Formula; Symmetry; Functional; Result
Ba₃NbS₉SrTa; P3m1; PBEsol; "crystallographic density Dx 4.420 g cm⁻³; nearest-neighbor distance averaged over all atoms 2.580 Å; lattice parameter a 6.882 Å; unit-cell parameter c 9.727 Å; mean distance between the S site and its first-shell neighbors 2.445 Å"
Ba2AlTaO6; P4/mmm; PBE; "crystallographic density Dx 7.245 g cm⁻³; nearest-neighbor distance averaged over all atoms 2.152 Å; lattice parameter a 4.040 Å; unit-cell parameter c 8.126 Å; average distance from the Ba site to its 17 nearest neighbors 3.036 Å"